compound & space group & theory & result & experiment \\
\hline
Ag6 F8 Pd1 & P3̄1m & r2SCAN shifted to the HSE06 gap & refractive index at 589 nm (E ⊥ c) 1.96; real part of the refractive index for E ∥ c at 589 nm 1.97 & - \\
SrOs2F11 & I4/mcm & r2SCAN shifted to the HSE06 gap & refractive index at 589 nm (E ⊥ c) 1.41; real part of the refractive index for E ∥ c at 589 nm 1.65 & - \\
S6 Te2 Zr1 & C2/m & r2SCAN+rVV10 shifted to the HSE06 gap & index of refraction at 589 nm along a principal axis tilted 6° from a 3.54; b-axis refractive index at 589 nm 5.61; n(589 nm) nearly ⊥ ab 5.90 & - \\
Tl2LaPrS4 & P2/m & r2SCAN+rVV10 shifted to the HSE06 gap & refractive index n along [100] at λ = 589 nm 2.74; b-axis refractive index at 589 nm 2.74; refractive index at 589 nm normal to the ab plane 2.75 & - \\
Cd1 Cs1 Dy1 Te3 & Cmcm & r2SCAN+rVV10 shifted to the HSE06 gap & refractive index n along [100] at λ = 589 nm 2.91; b-axis refractive index at 589 nm 2.64; real part of the refractive index for E ∥ c at 589 nm 2.89 & - \\
Br6 Hg1 Mn1 Rb2 & C2/m & r2SCAN+U+rVV10 shifted to the HSE06 gap & b-axis refractive index at 589 nm 2.13; n(589 nm) nearly ⊥ ab 2.21; index of refraction at 589 nm along a principal axis tilted 9° from a 2.22 & - \\
NaBi3O4I2 & Amm2 & r2SCAN shifted to the HSE06 gap + spin-orbit coupling & refractive index n along [100] at λ = 589 nm 2.79; b-axis refractive index at 589 nm 2.81; real part of the refractive index for E ∥ c at 589 nm 2.51 & - \\
C₈H₂₀AlNO & P1̄ & r2SCAN+rVV10 shifted to the HSE06 gap & index of refraction at 589 nm along a principal axis tilted 45° from a 1.57; refractive index at 589 nm nearly normal to the ac plane 1.58; principal refractive index at 589 nm (axis inclined 40° to c) 1.60 & - \\
PbFCl-type lanthanum fluoride sulfide & - & r2SCAN shifted to the HSE06 gap & refractive index at 589 nm (E ⊥ c) 2.43; real part of the refractive index for E ∥ c at 589 nm 2.26 & refractive index = 2.06 (at 589 nm, middle principal value) \\
Cl6 Na1 Os1 & P4₂/m & r2SCAN+rVV10 shifted to the HSE06 gap & refractive index at 589 nm (E ⊥ c) 2.49; real part of the refractive index for E ∥ c at 589 nm 2.35 & - \\
dwornikite (NiSO₄·H₂O) & - & r2SCAN+U shifted to the HSE06 gap & principal refractive index at 589 nm (axis inclined 51° to c) 1.64; b-axis refractive index at 589 nm 1.66; index of refraction at 589 nm along a principal axis tilted 24° from a 1.70 & - \\
CuTcF7 & C2/c & r2SCAN shifted to the HSE06 gap & index of refraction at 589 nm along a principal axis tilted 19° from a 1.69; b-axis refractive index at 589 nm 1.75; principal refractive index at 589 nm (axis inclined 49° to c) 1.83 & - \\
BaHo2S4 & Pnma & r2SCAN+rVV10 shifted to the HSE06 gap & refractive index n along [100] at λ = 589 nm 2.43; b-axis refractive index at 589 nm 2.49; real part of the refractive index for E ∥ c at 589 nm 2.47 & - \\
ordered Mg₂Ge₀.₅Si₀.₅ & P4/mmm & r2SCAN shifted to the HSE06 gap & refractive index at 589 nm (E ⊥ c) 4.69; real part of the refractive index for E ∥ c at 589 nm 4.70 & - \\
Br4 S2 Tl2 U1 & C2/m & r2SCAN shifted to the HSE06 gap + spin-orbit coupling & b-axis refractive index at 589 nm 2.36; n(589 nm) nearly ⊥ ab 2.43; index of refraction at 589 nm along a principal axis tilted 10° from a 2.61 & - \\
I4 In2 Na1 Tl1 & P2/m & r2SCAN+rVV10 shifted to the HSE06 gap & b-axis refractive index at 589 nm 2.69; principal refractive index at 589 nm (axis inclined 35° to c) 2.72; index of refraction at 589 nm along a principal axis tilted 54° from a 2.73 & - \\